DFT results

* barium tantalum nitride Ba2TaN3 (C2/c), (001) face, film thickness 13.2 Å: rev-vdW-DF2 ionization potential (IP) 3.70 eV
* KTiPSe5 (C2/m), (110) surface, 13.5 Å film: DFT (LDA) ionization potential (IP) 5.61 eV
* calcium vanadium nitride Ca3VN3 (Cmcm), (001) face, film thickness 7.5 Å: DFT (PBEsol) ionization potential (IP) 2.96 eV
* CdGePAs (Cc), (010) surface, 8.2 Å film: PBEsol+D3(BJ) ionization potential (IP) 5.15 eV
* sodium magnesium tin selenide Na2MgSnSe4 (I-4), (100) face, film thickness 10.3 Å: HISS ionization potential (IP) 6.83 eV
* CdHg4Se3Te2 (Imm2), (100) surface, 8.9 Å film: hybrid DFT (HSE06) ionization potential (IP) 5.66 eV
* ordered Mg0.4Cd0.6Te(11-20) (R3m), film thickness 6.9 Å: PBEsol+D3 ionization potential (IP) 5.46 eV
* sodium actinium telluride NaAcTe2, (11-20) surface slab, parent-cubic {110} orientation, thickness of about 9 Å, with replacement of the outermost actinium by lanthanum: DFT (r2SCAN) ionization potential (IP) 4.87 eV
* ordered Mg0.4Cd0.6S0.6Se0.4(11-20) (R3m), film thickness 4.1 Å: hybrid DFT (HSE06) ionization potential (IP) 6.64 eV
* indium aluminum oxide InAlO3 (Pnma), (100) face, film thickness 7.9 Å: hybrid DFT (HSE06) ionization potential (IP) 7.65 eV
* CuSbS (Pnma), (010) surface, 5.9 Å film: SOGGA ionization potential (IP) 4.84 eV
* MnK2Cl4Br2(101) (I4/mmm), film thickness 22.6 Å: HISS ionization potential (IP) 7.66 eV
* BiAs3S6 (P21/m), sheet, 1 layer: r2SCAN+rVV10+SOC ionization potential (IP) 5.47 eV
* ordered W0.5Mo0.5SeTe (Cm), isolated sheet, 2L: rVV10 (remark: doubtful) ionization potential (IP) 4.98 eV
* Sr2Ag2ZrS5 (C2/m), (010) surface, 5.8 Å film: DFT (r2SCAN) ionization potential (IP) 4.80 eV
* lanthanum copper fluoride LaCu2F6 (C2/m), (010) face, film thickness 6.1 Å: HISS ionization potential (IP) 5.40 eV